{"compound": "tetragonal Si2GeSn", "space_group": "P-4m2, tetragonal", "system": "Si_Ge×, 32-atom cell", "method": "GGA-PBE", "calculated gap between filled and empty levels [eV]": 0.100}
{"compound": "trigonal GeBi4Te7", "space_group": "P-3m1, trigonal", "system": "V_Te× (site 2 of 4), 36-atom cell", "method": "LDA", "calculated gap between filled and empty levels [eV]": 0.209}
{"compound": "alpha-silicon nitride", "system": "Ga_Si (site 1 of 2), 1 in 12", "method": "PBE0", "calculated gap between filled and empty levels [eV]": 0.000}
{"compound": "SnSiO4", "space_group": "I-4", "system": "F substituting for O, 12.5% F", "method": "HSE06@PBE", "calculated gap between filled and empty levels [eV]": 1.442, "net spin moment of the cell [μB]": 1, "largest spin moment on one atom [μB]": 0.271}